crystal	theory	remark	0 K bond dissociation energy [eV]
the gas-phase dissociation NbOCl3 → NbCl3 + O	CCSD(T)//ωB97X-D3(BJ)	not checked against measurements; some of this molecule's thresholds have a large triples correction	7.66